DFT results

With r²SCAN, we obtain for the 155Gd Mössbauer spectrum of gadolinium fluoride (Pnma) a Gd isomer shift relative to the SmPd3 source of 0.63 mm/s, a Gd quadrupole coupling constant of 5.89 mm/s, an EFG Vzz (Gd) of 13.4 ×10²¹ V/m² and a ηQ(Gd) of 0.39.
Calculations on ScHf2Rh5 intermetallic (Pbam) with r²SCAN yield a density of states at the Fermi level of 0.63 per eV per atom.